{"compound": "NaBC5", "space_group": "Pm", "system": "NM calculation", "method": "DFT (r2SCAN)", "enthalpy of formation [eV atom⁻¹]": -0.10}
{"compound": "Sc3PtO", "space_group": "Pm-3m", "method": "DFT (PBE)", "enthalpy of formation [eV atom⁻¹]": -1.72}
{"compound": "Mg2Os4IrSi3", "space_group": "R3m", "method": "DFT (r2SCAN)", "enthalpy of formation [eV atom⁻¹]": -0.27}
{"compound": "Cs2NaAuF6", "space_group": "I4/mmm", "method": "r²SCAN+rVV10", "enthalpy of formation [eV atom⁻¹]": -2.37}
{"compound": "barium manganese arsenide (BaMn2As2)", "space_group": "I4/mmm", "method": "hybrid DFT (HSE06)", "enthalpy of formation [eV atom⁻¹]": -0.99}
{"compound": "Ru4B5P", "space_group": "P-6m2", "method": "DFT (r2SCAN)", "enthalpy of formation [eV atom⁻¹]": -0.28}
{"compound": "Rb2Si4O9", "space_group": "R-3m", "experimental value": "Rb2Si4O9 (phase not stated): formation enthalpy = -980.8 kcal/mol (single crystal, 298 K)", "method": "DFT (r2SCAN)", "enthalpy of formation [eV atom⁻¹]": -2.73}
{"compound": "KCoIO6", "space_group": "P312", "method": "r²SCAN+U", "enthalpy of formation [eV atom⁻¹]": -0.92}